formula & system & functional & remark & result \\
\hline
near-interface O interstitial in SiO$_{2}$/Si(111) & 0.7 Å deep in the Si from interface 1, bonds to 2 Si at charge 0 vs. 2 Si at charge -2 & HISS & one site in one model; one charge is only metastable; its rebonding leaves an atom further out short of a bond; the same calculation in HSE06 missed its lab check & (0/-1) charge transition level above the Si VBM 4.01 eV; (0/-2) charge transition level above the Si VBM 2.85 eV; (-1/-2) charge transition level above the Si VBM 1.70 eV \\
a Si vacancy near the interface of HfO2/SiO2 on Si(001) & 7.2 Å into the Si from interface 1, the upper (001) face of Si against SiO2, at a site bonded to 4 Si & TASK & one site in one model; one charge is only metastable; a nearby site is lower; a lower state of another sort isn't counted; the same calculation in HSE06 missed its lab check & (+2/+1) charge transition level above the Si VBM -0.42 eV \\